DFT results

Formula  Symmetry  System  Theory  Result
N$_2$SrZr  P4/nmm, tetragonal  at 20 GPa  DFT (PBEsol)  unit-cell edge length a 3.868 angstrom; c lattice constant 7.807 angstrom; crystal density 5.881 g/cc; average nearest-neighbor distance 2.084 angstrom; mean distance d$_{avg}$ of the 5 nearest atoms from the Zr site 2.058 angstrom
SnSiGe2  P3m1  -0.8% biaxial strain in the (0001) plane  DFT (LDA)  E$_{strained}$ − E$_{unstrained}$ 1.556 meV per atom; average in-plane normal stress (+ tensile, − compressive) -1.264 GPa